Simulation summary

According to PBEsol, InIr₃V₂ (P4/mmm, No. 123) has a C33 of 365.5 GPa, a C44 of 99.49 GPa, a Poisson's ratio (Voigt–Reuss–Hill average) of 0.314, a vL (polycrystal) of 5.071 km s⁻¹, a transverse acoustic velocity vT in polycrystalline form of 2.639 km s⁻¹ and a θD from elastic constants of 360.6 K.
According to PBEsol, ZrSc₄O₄ (I4/m, No. 87) has a C33 of 312.6 GPa, a C44 of 85.34 GPa, a Poisson's ratio (Voigt–Reuss–Hill average) of 0.272, a vL (polycrystal) of 7.658 km s⁻¹, a transverse acoustic velocity vT in polycrystalline form of 4.285 km s⁻¹ and a θD from elastic constants of 617.4 K.
According to PBEsol, Al₂Ti₆C (P6̄2m, No. 189) has a C33 of 246.2 GPa, a C44 of 114.5 GPa, a Poisson's ratio (Voigt–Reuss–Hill average) of 0.222, a vL (polycrystal) of 7.809 km s⁻¹, a transverse acoustic velocity vT in polycrystalline form of 4.668 km s⁻¹ and a θD from elastic constants of 627.2 K.
According to PBEsol, Hf2Nb2CN3 (P4/mmm) has a C33 of 637.0 GPa, a C44 of 121.5 GPa, a Poisson's ratio (Voigt–Reuss–Hill average) of 0.257, a vL (polycrystal) of 6.928 km s⁻¹, a transverse acoustic velocity vT in polycrystalline form of 3.961 km s⁻¹ and a θD from elastic constants of 587.5 K.
At the PBEsol level, GaIn₃NSb₃ (R3m, No. 160) shows a C33 of 101.5 GPa, a C44 of 18.58 GPa, a Poisson's ratio (Voigt–Reuss–Hill average) of 0.347, an estimated Vickers hardness (empirical correlation) of 2.604 GPa, a vL (polycrystal) of 3.527 km s⁻¹ and a transverse acoustic velocity vT in polycrystalline form of 1.709 km s⁻¹.
According to PBEsol, GaPdSr (P6̄m2, No. 187) has a C33 of 53.97 GPa, a C44 of 22.60 GPa, a ħω_p (directional average) of 5.471 eV, an intraband plasma energy for polarisation parallel to the basal plane of 6.017 eV, a Drude ħω_p (c-axis component) of 4.170 eV and a direction-averaged resistivity scaling figure of merit (ρ0λ) of 11.39 10⁻¹⁶ Ω m².
According to LDA, ZnInAlSe4 (I-4) has a C33 of 60.93 GPa, a C44 of 34.29 GPa, a highest phonon frequency at q = 0 for the cell used in the calculation of 365.8 cm⁻¹, a Poisson's ratio (Voigt–Reuss–Hill average) of 0.266, a vL (polycrystal) of 3.810 km s⁻¹ and a transverse acoustic velocity vT in polycrystalline form of 2.150 km s⁻¹.
According to PBEsol, Pd2AuZn3 (P4/mmm) has a C33 of 156.8 GPa, a C44 of 72.37 GPa, a Poisson's ratio (Voigt–Reuss–Hill average) of 0.402, a vL (polycrystal) of 4.126 km s⁻¹, a transverse acoustic velocity vT in polycrystalline form of 1.672 km s⁻¹ and a θD from elastic constants of 232.4 K.
At the PBEsol level, In2BSb3 (I-4m2) shows a C33 of 86.58 GPa, a C44 of 29.39 GPa, a Poisson's ratio (Voigt–Reuss–Hill average) of 0.322, an estimated Vickers hardness (empirical correlation) of 3.326 GPa, a vL (polycrystal) of 3.765 km s⁻¹ and a transverse acoustic velocity vT in polycrystalline form of 1.931 km s⁻¹.
According to SOGGA, CdCs₂Cl₂Br₂ (I4/mmm, No. 139) has a C33 of 31.44 GPa, a C44 of 3.08 GPa, a Poisson's ratio (Voigt–Reuss–Hill average) of 0.330, a vL (polycrystal) of 2.563 km s⁻¹, a transverse acoustic velocity vT in polycrystalline form of 1.291 km s⁻¹ and a θD from elastic constants of 132.6 K.
According to PBEsol, SrLaPd2P2 (P-3m1) has a C33 of 126.4 GPa, a C44 of 38.49 GPa, a Poisson's ratio (Voigt–Reuss–Hill average) of 0.304, a vL (polycrystal) of 4.779 km s⁻¹, a transverse acoustic velocity vT in polycrystalline form of 2.537 km s⁻¹ and a θD from elastic constants of 306.3 K.
According to PBEsol, Al₃Zn₂ (R3̄m, No. 166) has a C33 of 117.2 GPa, a C44 of 24.26 GPa, a ħω_p (directional average) of 10.36 eV, an intraband plasma energy for polarisation parallel to the basal plane of 10.31 eV, a Drude ħω_p (c-axis component) of 10.47 eV and a direction-averaged resistivity scaling figure of merit (ρ0λ) of 6.199 10⁻¹⁶ Ω m².